Computed values

r2SCAN on HSE06 geometries gives interstitial Ta in beta-Si3N4 in P63/m (charge -2, spin 1/2, about C1 symmetry, nucleus: Ta with 5 N at 2.39 to 2.69 Å and 3 Si at 2.46 to 2.70 Å, part of the defect and with the most spin) (remark: a lower, rearranged state exists) a net spin within the atom's Voronoi cell of 0.763 electrons.

r2SCAN on HSE06 geometries gives In incorporated on the Si sublattice (InSi) in 4H-silicon carbide in No. 186 (4H polytype, charge 0, spin 1/2, on the hexagonal site of Si, about C1 symmetry, nucleus: Si with 4 C at 1.86 to 1.89 Å, 5.01 Å from the atom with the most spin) a net spin within the atom's Voronoi cell of 0.009 electrons.

HSE06 predicts that a vacancy of Ge next to a vacancy of Ge in diamond-cubic Ge in Fd-3m (at the measured lattice, charge -2, spin 1, about C2h symmetry, nucleus: Ge with 4 Ge at 2.45 to 2.51 Å, 4.0 Å from the atom with the most spin, mean of 4 alike) (remark: the ground state is unsure; probably depends on the cell's size) has a net spin within the atom's Voronoi cell of 0.028 electrons, a N<sub>s</sub>↑ − N<sub>s</sub>↓ in the atom's PAW sphere of 0.004 electrons, a p contribution to the site's PAW-sphere spin magnetisation of 0.011 electrons and a N<sub>d</sub>↑ − N<sub>d</sub>↓ in the atom's PAW sphere of 0.001 electrons.

DD-PBE0 on HSE06 geometries predicts that substitutional Ag (AgSi) in Si (silicon) (charge 0, spin 1/2, about Cs symmetry, nucleus: Si with 4 Si at 2.35 to 2.37 Å, 2.35 Å from the atom with the most spin, mean of 2 alike) (remark: not the lowest state that a search found; not HSE06's ground state; may be spin-contaminated; sensitive to the k-mesh) has a net spin within the atom's Voronoi cell of -0.013 electrons.